DFT results

Formula & Symmetry & Method & Remark & Result \\
\hline
Y$_{4}$Rh$_{9}$Si$_{5}$ & R$\bar{3}$m, no. 166 & r²SCAN & - & percent change of axes for 1 percent of volume (a) 0.37; percent change of axes for 1 percent of volume (c) 0.26 \\
RuGa$_{2}$ & Fddd, no. 70 & r²SCAN & - & percent change of axes for 1 percent of volume (a) 0.35; percent change of axes for 1 percent of volume (b) 0.45; percent change of axes for 1 percent of volume (c) 0.20 \\
NiPdSi$_{2}$ & P2$_{1}$/m, no. 11 & r²SCAN & - & percent change of axes for 1 percent of volume (a) 0.32; percent change of axes for 1 percent of volume (b) 0.30; percent change of axes for 1 percent of volume (c) 0.38 \\
ordered In$_{0.75}$Al$_{0.25}$Sb & I$\bar{4}$2m, no. 121 & r²SCAN+rVV10 & - & percent change of axes for 1 percent of volume (a) 0.34; percent change of axes for 1 percent of volume (c) 0.33 \\
NdNi2Ge2 & I4/mmm & r²SCAN & - & percent change of axes for 1 percent of volume (a) 0.31; percent change of axes for 1 percent of volume (c) 0.37 \\
ordered Hg$_{0.4}$Cd$_{0.6}$Se$_{0.2}$S$_{0.8}$ & I$\bar{4}$m2, no. 119 & r²SCAN+rVV10 & - & percent change of axes for 1 percent of volume (a) 0.33; percent change of axes for 1 percent of volume (c) 0.34 \\
CaFe$_{4}$Al$_{8}$ & I4/mmm, no. 139 & r²SCAN & - & percent change of axes for 1 percent of volume (a) 0.34; percent change of axes for 1 percent of volume (c) 0.32 \\
Bi$_{2}$Si$_{2}$O$_{7}$ & C2/m, no. 12 & r²SCAN & - & percent change of axes for 1 percent of volume (a) 0.07; percent change of axes for 1 percent of volume (b) 0.81; percent change of axes for 1 percent of volume (c) 0.18 \\
PtSe$_{2}$ & R$\bar{3}$m, no. 166 & r²SCAN+rVV10 & - & percent change of axes for 1 percent of volume (a) 0.03; percent change of axes for 1 percent of volume (c) 0.94 \\
6R-TaS$_{2}$ & - & r²SCAN+rVV10 & - & percent change of axes for 1 percent of volume (a) 0.12; percent change of axes for 1 percent of volume (c) 0.76 \\
RbRuF$_{6}$ & R$\bar{3}$m, no. 166 & r²SCAN & - & percent change of axes for 1 percent of volume (a) 0.30; percent change of axes for 1 percent of volume (c) 0.40 \\
ZrCuGeAs & P4/nmm & r²SCAN & - & percent change of axes for 1 percent of volume (a) 0.29; percent change of axes for 1 percent of volume (c) 0.42 \\
Tl$_{3}$AsS$_{3}$ & R3m, no. 160 & r²SCAN+rVV10 & - & percent change of axes for 1 percent of volume (a) 0.33; percent change of axes for 1 percent of volume (c) 0.33 \\
Zr$_{3}$ON & R$\bar{3}$, no. 148 & r²SCAN & - & percent change of axes for 1 percent of volume (a) 0.33; percent change of axes for 1 percent of volume (c) 0.34 \\
MgHf2O5 & Cmcm & r²SCAN & - & percent change of axes for 1 percent of volume (a) 0.28; percent change of axes for 1 percent of volume (b) 0.30; percent change of axes for 1 percent of volume (c) 0.42 \\
CaMg$_{3}$Si$_{4}$O$_{12}$ & C2, no. 5 & r²SCAN & - & percent change of axes for 1 percent of volume (a) 0.35; percent change of axes for 1 percent of volume (b) 0.42; percent change of axes for 1 percent of volume (c) 0.40 \\
SrAuSi3 & I4mm & r²SCAN & In frozen waves, with the same functional and other k-points, the mode nearest to the one at 375 cm⁻¹ lies at 356, so that frequency is doubtful & percent change of axes for 1 percent of volume (a) 0.34; percent change of axes for 1 percent of volume (c) 0.32 \\
NaErO$_{2}$ & C2/c, no. 15 & r²SCAN & - & percent change of axes for 1 percent of volume (a) 0.22; percent change of axes for 1 percent of volume (b) 0.20; percent change of axes for 1 percent of volume (c) 0.38 \\
delafossite AgFeO$_{2}$ & R$\bar{3}$m, no. 166 & r²SCAN+U & - & percent change of axes for 1 percent of volume (a) 0.42; percent change of axes for 1 percent of volume (c) 0.16 \\
Ba4In2Te2S5 & P4/mbm & r²SCAN+rVV10 & - & percent change of axes for 1 percent of volume (a) 0.37; percent change of axes for 1 percent of volume (c) 0.27 \\
orthorhombic perovskite CaIrO$_{3}$ & - & r²SCAN & - & percent change of axes for 1 percent of volume (a) 0.14; percent change of axes for 1 percent of volume (b) 0.37; percent change of axes for 1 percent of volume (c) 0.49 \\
CaGeN2 & I-42d & r²SCAN & - & percent change of axes for 1 percent of volume (a) 0.08; percent change of axes for 1 percent of volume (c) 0.85 \\
ThSi2-type YSi$_{2}$ & - & r²SCAN & In frozen waves, with the same functional and other k-points, the mode nearest to the one at 298 cm⁻¹ lies at 273, so that frequency is doubtful & percent change of axes for 1 percent of volume (a) 0.37; percent change of axes for 1 percent of volume (c) 0.25 \\
Mg$_{3}$WN$_{4}$ & Pmn2$_{1}$, no. 31 & r²SCAN & - & percent change of axes for 1 percent of volume (a) 0.24; percent change of axes for 1 percent of volume (b) 0.25; percent change of axes for 1 percent of volume (c) 0.51 \\